First-principles data

hexagonal MgMn$_{3}$Fe$_{3}$P$_{4}$ in P-6m2 was studied in DFT-r2SCAN, where its cell volume per atom equals 12.7 Å³ per atom. Within r2SCAN+rVV10, Rb2YPuSe4 in P2/m is found to have a cell volume per atom of 31.0 Å³ per atom.